Compound & Space group & Case & Method & Result \\
\hline
ZnSnO3 & C2/m & (100) surface, 19.0 Å film & GGA-PBE & mean distance to the nearest neighbour 1.986 Å; distance between the film's outermost nuclei 17.01 Å; shortest distance between two atoms 1.927 Å \\
ZrAl (11-20) surface & P-6m2, no. 187 & film thickness 6.1 Å & vdW-DF & density of states within about 0.2 eV of the Fermi level 0.673 states/eV per atom \\